{"compound": "CsSnSb", "space_group": "C2/m", "system": "(110) surface, 8.4 Å film", "method": "r2SCAN+SOC", "theoretical smallest direct gap [eV]": 0.590}
{"compound": "O2 Rb1 Sc1", "space_group": "I4̄2d, tetragonal", "system": "(110) surface plane, 6.3 Å film", "method": "HISS", "theoretical smallest direct gap [eV]": 4.460}
{"compound": "Mo2 S7 Se3 W3", "space_group": "Cm, monoclinic", "system": "nanosheet, 1 layer", "method": "HISS+SOC", "theoretical smallest direct gap [eV]": 1.941, "hole effective mass (harmonic mean over directions) [m₀]": 0.343}
{"compound": "F7 Sr1 Ta1", "space_group": "P2₁/m, monoclinic", "system": "(010) surface plane, 14.4 Å film", "method": "HSE12s", "theoretical smallest direct gap [eV]": 8.116}
{"compound": "Ge1 Hf1 O4", "space_group": "P2₁2₁2, orthorhombic", "system": "(001) surface plane, 11.0 Å film", "method": "sX-LDA", "theoretical smallest direct gap [eV]": 3.248}
{"compound": "Au1 La1 O1", "space_group": "P4/nmm, tetragonal", "method": "AM05", "theoretical smallest direct gap [eV]": 0.615}
{"compound": "Ca2 Cd1 I6", "space_group": "C2/m, monoclinic", "system": "nanosheet, 3 layers", "method": "r2SCAN+D3(BJ)-ATM", "theoretical smallest direct gap [eV]": 3.178}
{"compound": "BaPdO3", "space_group": "P63mc", "method": "HSE06", "theoretical smallest direct gap [eV]": 3.659}
{"compound": "In1 Lu1 O3", "space_group": "Pnma, orthorhombic", "system": "(100) surface plane, 11.4 Å film", "method": "HSE06", "theoretical smallest direct gap [eV]": 3.231}
{"compound": "Al1 Ga1 Se3", "space_group": "Cmc2₁, orthorhombic", "method": "GW (G0W0 from r2SCAN)", "theoretical smallest direct gap [eV]": 3.123}
{"compound": "Sc1 Se3 Si1", "space_group": "R3̄, rhombohedral", "method": "HSE06+D3(BJ)", "theoretical smallest direct gap [eV]": 2.155, "hole effective mass (harmonic mean over directions) [m₀]": 1.881}
{"compound": "Ni1 Se2", "space_group": "P3̄m1, trigonal", "system": "nanosheet, 1 layer", "method": "HISS", "theoretical smallest direct gap [eV]": 1.395}
{"compound": "N2 U1", "space_group": "Fm3̄m, cubic", "system": "(111) surface plane, 18.1 Å film", "method": "HSE06", "theoretical smallest direct gap [eV]": 1.776}
{"compound": "Si5 Sn2", "space_group": "C2/m, monoclinic", "method": "HSE06", "theoretical smallest direct gap [eV]": 0.707}
{"compound": "antifluorite Li₂S", "space_group": "Fm3̄m, cubic", "system": "(110) surface plane, 8.0 Å film", "method": "WC", "theoretical smallest direct gap [eV]": 3.609}
{"compound": "BaPo", "space_group": "Fm-3m", "system": "(110) surface, 10.0 Å film", "method": "sX-LDA", "theoretical smallest direct gap [eV]": 1.680}